Simulation summary

According to DFT (PBEsol), a (105)-oriented surface of As1 Se4 Th5 (space group Immm, no. 71) has a work function of 2.74 eV.
At the r2SCAN meta-GGA level, Co1 Ge1 Mn2 (space group Imm2, no. 44) shows a cell volume per atom of 13.1 A^3/atom.
According to DFT (PBEsol), Ge3 La1 V1 (space group P63/mmc, no. 194) has a bulk modulus of 109 GPa.
According to r2SCAN meta-GGA, Ba3 O9 W2 (space group R-3c, no. 167) has a hole polaron level depth (ε_pol − E_VBM) of 2.22 eV and a hole self-trapping energy of 0.821 eV.
According to r2SCANh, Cu8 Ge8 N8 O7 S1 (space group Cm, no. 8) has a calculated energy band gap of 2.08 eV.
According to r2SCAN meta-GGA, In2 Te1 (space group P-3m1, no. 164) has an energy cost of the most favourable interchange of two atoms of different species of 0.74 eV.
At the HSE06 hybrid DFT level, Li3BN2 (space group P42/mnm) shows a calculated smallest valence-to-conduction band separation at the same k-point of 5.25 eV, a density of 1.79 g/cm3 and an E_hull (compound itself excluded from the hull) of -169 meV/atom. Experiment gives Li3BN2 (α, tetragonal, P42212) a density of 1.747 g/cm³ (calculated from X-ray cell).
At the rev-vdW-DF2 level, Bi1 Cu1 O2 (space group P21/m, no. 11) shows a calculated energy band gap of 0.82 eV.
According to r2SCAN meta-GGA, Ca3Pd3Al (space group Cmcm) has a cell volume per atom of 22.3 A^3/atom.
At the r2SCAN+rVV10 level, MgCdO2 (space group R-3m) shows a bulk modulus of 158 GPa.
At the r2SCAN meta-GGA level, Mn1 O4 Pd1 (space group P21/c, no. 14) shows a magnetic moment per atom of 0.00 Bohr magnetons per atom.
According to r2SCAN meta-GGA, Bi3 La1 S6 (space group P21/m, no. 11) has a ΔE_f of -0.94 eV atom⁻¹.
At the r2SCAN meta-GGA level, Hg1 Ni2 Zr2 (space group P4/mbm, no. 127) shows a cell volume per atom of 16.9 A^3/atom.
At the DFT (PBEsol) level, Ca1 Cu6 Ge2 (space group P4/mmm, no. 123) (compare: mixture) shows a PBEsol equilibrium volume of 14.48 A^3/atom and an E_f (PBEsol) of -0.184 eV atom⁻¹.
According to r2SCAN meta-GGA, ordered Hf0.75Ti0.25N (space group R-3m, no. 166) (anion: N) has a ΔE_rxn for hydrolytic decomposition yielding NH3 of -1.79 eV per H₂O.
At the r2SCAN meta-GGA level, a (11-21)-oriented surface of Co3 Si2 Y1 (space group P6/mmm, no. 191) (no spin) shows a work function of 4.27 eV.
According to r2SCAN meta-GGA, V4Al5 (space group Fmmm) has a magnetic moment per atom of 0.00 Bohr magnetons per atom.
According to r2SCAN+rVV10, a (100)-oriented surface of Al1 Se3 Y1 (space group P21/c, no. 14) has an IP of 6.59 eV.
According to r2SCAN meta-GGA, TmMnO3 (space group P63cm) (remark: 4f moments left out; the magnetic order is undecided) has a magnetic moment per atom of 0.27 Bohr magnetons per atom.
According to HSE06 hybrid DFT, Al2 Cu1 Li1 O4 (space group I-4, no. 82) has a calculated energy band gap of 2.73 eV.
At the r2SCAN+U level, O13 Pb4 Te1 Ti3 (space group R3m, no. 160) shows a ΔE_f of -2.22 eV atom⁻¹.
At the HSE06 hybrid DFT level, Bi1 Ir1 Se1 (space group P213, no. 198) shows a calculated smallest valence-to-conduction band separation at the same k-point of 1.61 eV and a calculated electronic band gap E_g with SOC included of 1.03 eV.
According to r2SCAN meta-GGA, Pt2 Sn3 (space group P63/mmc, no. 194) has a ΔE_f of -0.51 eV atom⁻¹.
At the r2SCAN meta-GGA level, a (112)-oriented surface of Al1 H2 Sc2 (space group I4/mmm, no. 139) shows a work function of 3.02 eV.